Computed values

formula; system; functional; distance from the Fe atom to its nearest neighbour, Te (charge 0) [Å]; displacement of the Fe atom from the lattice site (charge 0) [Å]
cubic CdTe; Fe_{Cd}; DD-RSH-CAM; 2.75; 0.05